Simulation summary

a-SiO$_{2}$ slab with 4.1 surface OH per nm², reaction C2H6ClOSi* + H* → C2H7ClOSi at a full inhibitor layer of dichlorodimethylsilane (bound by SiMe2Cl2 + H* → SiC2H6Cl* + HCl; 2.8 per nm²), surface cell area 1.45 nm²
functional: transition-state theory on HSE06-D3(BJ)//r²SCAN+rVV10
remark: r2SCAN+rVV10 missed its lab check on layers' densities and losses; one patch of a glass that a learned potential made; the loss may only thin the layer; the slab has a lower form
lg(r$_{net}$ / s⁻¹) per site, competing pathways excluded, T = 150 °C: -10.2
lg(r$_{net}$ / s⁻¹) per site, competing pathways excluded, T = 250 °C: -5.2
lg(r$_{net}$ / s⁻¹) per site, competing pathways excluded, T = 350 °C: -2.2
lg(r$_{net}$ / s⁻¹) per site, competing pathways excluded, T = 450 °C: -0.1

amorphous Si$_{3}$N$_{4}$, surface groups: 4.3 NH$_{2}$/nm² + 4.3 NH/nm², reaction Ru(PhEt)(Et-chd) → Ru(PhEt)* + Et-chd (Ru(PhEt)(Et-chd) = (1-ethyl-1,4-cyclohexadiene)(ethylbenzene)ruthenium) at a full inhibitor layer of acetic acid (bound by AcOH + NH2* → C2H3O2* + NH3; 4.3 per nm²), less one molecule per cell,, supercell area 1.16 nm², p$_{gas}$ = 10 Pa
functional: transition-state theory on r²SCAN+rVV10
remark: not checked against measurements; crowded by its periodic images; from a constrained structure, not a true saddle; its edge-sharing tetrahedra may be unusually reactive; one patch of a glass that a learned potential made; the separated products may be too high; the slab has a lower form; with estimated vibrations
lg(r$_{net}$ / s⁻¹) per site, competing pathways excluded, T = 150 °C: -18.3
lg(r$_{net}$ / s⁻¹) per site, competing pathways excluded, T = 250 °C: -13.8
lg(r$_{net}$ / s⁻¹) per site, competing pathways excluded, T = 350 °C: -10.7

a-Al$_{2}$O$_{3}$ slab with 7.2 surface OH per nm², reaction OH* + MeSO3H → O3SMe* + H2O (MeSO3H = methanesulfonic acid), supercell area 1.11 nm², p$_{gas}$ = 10 Pa
functional: transition-state theory on ωB97M-V//r²SCAN+rVV10
remark: r2SCAN+rVV10 missed its lab check on sticking probabilities; an upper limit; no saddle was found; one patch of a glass that a learned potential made; the slab has a lower form; with estimated vibrations
lg(r$_{net}$ / s⁻¹) per site, competing pathways excluded, T = 150 °C: 4.4
lg(r$_{net}$ / s⁻¹) per site, competing pathways excluded, T = 250 °C: 4.4
lg(r$_{net}$ / s⁻¹) per site, competing pathways excluded, T = 350 °C: 4.3
lg(r$_{net}$ / s⁻¹) per site, competing pathways excluded, T = 450 °C: 4.3

bare (110) face of molybdenum, reaction Mo(PhEt)2 → Mo(PhEt)* + PhEt* (Mo(PhEt)2 = bis(ethylbenzene)molybdenum) at a full inhibitor layer of acetylacetone (enol) (bound by Hacac → C5H7O2* + ½ H2; 3.3 per nm²), less one molecule per cell,, supercell area 1.54 nm², p$_{gas}$ = 10 Pa
functional: transition-state theory on optB88-vdW//r²SCAN+rVV10
remark: not checked against measurements; a by-product's leaving isn't counted; a spectator ligand has slipped on or left its metal; from a constrained structure, not a true saddle; other bonds change too; the top may be a constrained point on the way into the layer; with estimated vibrations
lg(r$_{net}$ / s⁻¹) per site, competing pathways excluded, T = 150 °C: -24.3
lg(r$_{net}$ / s⁻¹) per site, competing pathways excluded, T = 250 °C: -20.1
lg(r$_{net}$ / s⁻¹) per site, competing pathways excluded, T = 350 °C: -17.2

a-HfO$_{2}$ slab with 6.7 surface OH per nm², reaction Ru(tmm)(CO)3 → Ru(tmm)(CO)2* + CO (Ru(tmm)(CO)3 = tricarbonyl(trimethylenemethane)ruthenium) at a full inhibitor layer of butylphosphonic acid (bound by BuPO3H2 + OH* → PC4H10O3* + H2O; 3.3 per nm²), less one molecule per cell,, supercell area 1.19 nm², p$_{gas}$ = 10 Pa
functional: transition-state theory on optB88-vdW//r²SCAN+rVV10
remark: not checked against measurements; an unconfirmed saddle; one patch of a glass that a learned potential made; with estimated vibrations
lg(r$_{net}$ / s⁻¹) per site, competing pathways excluded, T = 150 °C: -13.7
lg(r$_{net}$ / s⁻¹) per site, competing pathways excluded, T = 250 °C: -11.2
lg(r$_{net}$ / s⁻¹) per site, competing pathways excluded, T = 350 °C: -9.4

bare W(110), reaction MoO2Cl2 → MoO2Cl* + Cl* at a full inhibitor layer of butylphosphonic acid (bound by BuPO3H2 → PC4H10O3* + ½ H2; 5.4 per nm²), 1.48 nm² cell, gas at 10 Pa
functional: transition-state theory on r²SCAN+rVV10
remark: not checked against measurements; a product has no bond to the surface, and might desorb; an inhibitor lifts off the surface, over an unknown barrier; from a constrained structure, not a true saddle; includes a rearrangement of the surface; the adsorbed precursor is ionized, so this holds only at about one per cell; the inhibitors move aside, over an unknown barrier; the product can fall back, so it assumes a further step that takes 1 s; the top may be a constrained point on the way into the layer; with estimated vibrations
lg(r$_{net}$ / s⁻¹) per site, competing pathways excluded, T = 250 °C: -7.7
lg(r$_{net}$ / s⁻¹) per site, competing pathways excluded, T = 400 °C: -9.0
lg(r$_{net}$ / s⁻¹) per site, competing pathways excluded, T = 550 °C: -9.9

bare TiN(100) surface, reaction [C2F3O2]* + Ru(EtCp)2 → EtCp* + [C2F3O2]Ru(EtCp)* (Ru(EtCp)2 = bis(ethylcyclopentadienyl)ruthenium) at a full inhibitor layer of CF3COOH (bound by CF3COOH → C2O2F3* + ½ H2; 5.6 per nm²), supercell area 1.78 nm², p$_{gas}$ = 10 Pa
functional: transition-state theory on optB88-vdW//r²SCAN+rVV10
remark: not checked against measurements; from a constrained structure, not a true saddle; the final products' energy is unknown; with estimated vibrations
lg(r$_{net}$ / s⁻¹) per site, competing pathways excluded, T = 150 °C: -82.1
lg(r$_{net}$ / s⁻¹) per site, competing pathways excluded, T = 250 °C: -66.6
lg(r$_{net}$ / s⁻¹) per site, competing pathways excluded, T = 350 °C: -56.0

bare (0001) face of ruthenium, reaction [C2H5O]* + HfI4 → I* + [C2H5O]HfI3 at a full inhibitor layer of ethanol (bound by EtOH → C2H5O* + ½ H2; 5.7 per nm²), supercell area 1.57 nm², p$_{gas}$ = 10 Pa
functional: transition-state theory on rev-vdW-DF2//r²SCAN+rVV10
remark: not checked against measurements; a lower path may exist; from a constrained structure, not a true saddle; the separated products may be too high; the top may be a constrained point on the way into the layer; with estimated vibrations
lg(r$_{net}$ / s⁻¹) per site, competing pathways excluded, T = 150 °C: -10.5
lg(r$_{net}$ / s⁻¹) per site, competing pathways excluded, T = 250 °C: -8.7
lg(r$_{net}$ / s⁻¹) per site, competing pathways excluded, T = 350 °C: -7.5

bare (111) face of copper, reaction [C2H3O2]* + Ru(EtCp)2 → EtCp* + [C2H3O2]Ru(EtCp)* (Ru(EtCp)2 = bis(ethylcyclopentadienyl)ruthenium) at a full inhibitor layer of acetic acid (bound by AcOH → C2H3O2* + ½ H2; 6.7 per nm²), supercell area 1.48 nm², p$_{gas}$ = 10 Pa
functional: transition-state theory on optB88-vdW//r²SCAN+rVV10
remark: not checked against measurements; a surface atom is drawn up, over an unknown barrier; from a constrained structure, not a true saddle; the final products' energy is unknown; with estimated vibrations
lg(r$_{net}$ / s⁻¹) per site, competing pathways excluded, T = 150 °C: -42.5
lg(r$_{net}$ / s⁻¹) per site, competing pathways excluded, T = 250 °C: -34.5
lg(r$_{net}$ / s⁻¹) per site, competing pathways excluded, T = 350 °C: -29.0